According to r2SCAN with HSE06 band edges, H in an interstitial position (H(i)) in orthorhombic Ru2Ge3 (in the growth that favours it most) has an E_f(q = +1, E_F = E_VBM) of 0.99 eV and an E_f(q = 0, E_F = E_VBM) of 1.86 eV.

At the DD-RSH-CAM level, a vacancy on the C sublattice (V(C)) in 24R-silicon carbide (site 3a at 0 0 0.24) shows a (2+/+) defect level above the top of the valence band of 1.67 eV, a (2+/+) defect level below the bottom of the conduction band of 1.17 eV, a (+/0) defect level above the top of the valence band of 1.87 eV and a donor ionization energy (+/0) of 0.97 eV.

According to hybrid DFT (HSE06), a chemically disordered alloy of CdSi0.5Ge0.5P2 (space group I-42d) has a calculated band gap E_g of 2.01 eV.

At the DFT (r2SCAN) level, the (001) face of Pt2CuAl (space group P4/mmm) (terminated by half a plane of Pt over CuAl) shows a tensile surface stress τ averaged over in-plane directions of 1.8 N/m.

According to r2SCAN+U, the (100) face of nickel antimonate (space group P42/mnm) (terminated by 3 O over NiSb2) has an occupied surface-state level above the bulk VBM of 0.70 eV and a tensile surface stress τ averaged over in-plane directions of 1.5 N/m.

According to DFT (r2SCAN), Al on Ti's site next to N on O's site in anatase TiO2 (space group I41/amd) has a (4+/+) defect level above the top of the valence band of 1.48 eV and a (+/2-) defect level above the top of the valence band of 1.57 eV.

According to DFT (r2SCAN), a dilute solid solution of aluminum in Cr2As (space group P-62m) (remark: it replaces As) has a ΔH_sol at saturation of 0.85 eV and a solute-induced volume change of 2.9 Å³ per solute atom.

At the r2SCAN with HSE06 band edges level, C on P's site in zinc-blende AlP (space group F-43m) (in the growth that favours it most) shows a formation energy ΔE_f with the Fermi level at the center of the bandgap of 1.22 eV.

At the hybrid DFT (HSE06) level, a vacancy on the Ga sublattice (V(Ga)) in ordered Ga0.75Al0.25N (space group Cm) (site 2a at 0.25 0 0.58) shows an acceptor ionization energy (0/-) of 1.58 eV, a (0/-) defect level below the bottom of the conduction band of 2.15 eV, a (-/2-) defect level above the top of the valence band of 2.05 eV, a (-/2-) defect level below the bottom of the conduction band of 1.68 eV, a (2-/3-) defect level above the top of the valence band of 2.58 eV and a (2-/3-) defect level below the bottom of the conduction band of 1.15 eV.

At the r2SCAN with HSE06 band edges level, a Rh interstitial (Rh(i)) in HgRh2Se4 (space group Fd-3m) (in the growth that favours it most) shows a formation energy ΔE_f with the Fermi level at the center of the bandgap of 1.95 eV.

At the r2SCAN+rVV10 level, the (001) face of ordered InAs0.25P0.75 (space group Amm2) (terminated by half a plane of In over AsP, from the bulk band edges) shows an ionization potential (IP) of 4.83 eV.

At the r2SCAN+rVV10 with HSE06 band edges level, La on Hg's site in MgHg2Se3 (space group Imm2) (in the growth that favours it most) shows an E_f(q = +1, E_F = E_VBM) of 0.49 eV and an E_f(q = 0, E_F = E_VBM) of 1.45 eV.

According to r2SCAN+U, the (111) face of Sr2MnTiO6 (space group Fm-3m) (terminated by half a plane of Mn over SrO3) has an occupied surface-state level above the bulk VBM of 0.11 eV, an unoccupied surface-state position below the conduction band edge of 0.49 eV and a tensile surface stress τ averaged over in-plane directions of -2.6 N/m.

At the hybrid DFT (HSE06) level, the (010) face of SrAu2SiTe4 (space group I222) (terminated by AuTe2 over SrSi, from the bulk band edges) shows an ionization potential (IP) of 4.86 eV.

According to hybrid DFT (HSE06), a Cu–Al defect pair (Cu(i)–Al(Hf)) in monoclinic hafnia (space group P21/c) has an association energy ((Al(Hf)–Cu(i))^3+ from Al(Hf)^0 + Cu(i)^3+, positive = bound) of 1.25 eV, an association energy ((Al(Hf)–Cu(i))^2+ from Al(Hf)^0 + Cu(i)^2+, positive = bound) of 1.63 eV, an association energy ((Al(Hf)–Cu(i))^+ from Al(Hf)^- + Cu(i)^2+, positive = bound) of 1.56 eV, an association energy ((Al(Hf)–Cu(i))^0 from Al(Hf)^- + Cu(i)^+, positive = bound) of 1.14 eV and an association energy ((Al(Hf)–Cu(i))^2- from Al(Hf)^- + Cu(i)^-, positive = bound) of 0.32 eV.

According to DFT (r2SCAN), the (110) face of strontium hafnate (space group Cmcm) (terminated by 2 O over O) has a mean surface excess energy per unit area of 1.43 J m⁻², an occupied surface-state level above the bulk VBM of 0.43 eV and an azimuthally averaged mean surface stress (tensile > 0) of 1.3 N/m.

At the r2SCAN+rVV10 level, Sr6GaN (space group C2/m) shows a saturation magnetization of 0.063 T and a spin polarization at the Fermi level of 14 %.

At the r2SCAN+U level, a random alloy of CaVScO4 (space group P21/c) shows a volume of 11.2 Å3/atom.

At the r2SCAN+rVV10 with HSE06 band edges level, an Al-on-Sb substitution (Al(Sb)) in trigonal antimony triiodide (remark: further charges may be stable) shows a FWHM at 300 K of the luminescence from hole capture by a centre of charge -1 of 0.40 eV.

According to r2SCAN with HSE06 band edges, Al on Ge's site in HfGeO4 (space group I41/a) has an emission FWHM at 300 K for electron capture in charge state 0 of 0.69 eV.

According to r2SCAN+rVV10 with HSE06 band edges, a Br-on-S substitution (Br(S)) in GeAsS (space group Pnna) (remark: further charges may be stable) has a (+/-) defect level above the top of the valence band of 1.66 eV and a (+/-) defect level below the bottom of the conduction band of 0.93 eV.

According to r2SCAN+rVV10 with HSE06 band edges, P on S's site in ZrS2 (space group R-3m) (site 6c at 0 0 0.38) has a zero-phonon line (ZPL) for electron capture at q = 0 of 1.02 eV, an E_rel (e⁻ capture at q = 0) of 0.39 eV, an average vibrational quantum for electron capture by a centre of charge 0 of 32 meV, a HR factor S, lower limit (e⁻ capture, charge state 0) of 12.4, a classical barrier for nonradiative electron capture in the 0 charge state of 0.25 eV and a photoluminescence peak energy for radiative recombination of a conduction-band electron with the defect in charge state 0 of 0.63 eV.

At the DFT (r2SCAN) level, the (110) face of La2Fe2O7 (space group Fd-3m) (terminated by half a plane of O over half a plane of LaFe, half a plane of O and LaFeO3) shows a surface energy γ of 0.49 J m⁻².

According to r2SCAN+rVV10, a neutral vacancy on the S sublattice (V(S)) in β-gallium(II) sulfide (S-rich) has an energy of formation of 3.21 eV.

According to HSE06 on a learned potential's paths, Ag migration by the vacancy mechanism in Ag2CdSiSe2S2 (space group C2) (charge: 1, path: the easiest) has a migration energy ΔE_m of 0.43 eV.

According to DFT (r2SCAN), the (100) surface of rock-salt HgSe (space group Fm-3m) (ending in HgSe over HgSe) has a vacuum work function of 5.25 eV.

At the r2SCAN+rVV10 level, the (0001) face of Sr2Bi2Se5 (space group P-3m1) (terminated by Se over Bi, from the bulk band edges) shows an ionization potential (IP) of 5.95 eV.

At the r2SCAN with HSE06 band edges level, H in an interstitial position (H(i)) in CuAu-ordered GaAs0.5P0.5 (in the growth that favours it most) shows a formation energy ΔE_f with the Fermi level at the center of the bandgap of 2.16 eV.

At the r2SCAN+rVV10 level, Sr2PdGe (space group R3m) shows a relaxation strain of the exfoliated layer of 1.9 %, an interlayer distance in the bulk crystal of 8.07 angstrom and a closest interlayer contact distance of 4.83 angstrom.

At the DFT (r2SCAN) level, the (11-20) face of Zr5Sn3B (space group P63/mcm) (terminated by Zr over 2 Sn) shows a vacuum work function of 4.30 eV.

According to r2SCAN with HSE06 band edges, a S-on-O substitution (S(O)) in gamma-tellurium dioxide (space group P212121) (site 4a at 0.17 0.25 0.22) (remark: further charges may be stable) has a (3+/2+) defect level above the top of the valence band of 1.06 eV, a (3+/2+) defect level below the bottom of the conduction band of 3.19 eV, a (2+/0) defect level above the top of the valence band of 1.38 eV and a (2+/0) defect level below the bottom of the conduction band of 2.87 eV.

At the DFT (r2SCAN) level, the (001) face of Sr4Fe3RuO12 (space group P4/mmm) (terminated by Sr2O2 over Fe2O4) shows a vacuum work function of 2.89 eV.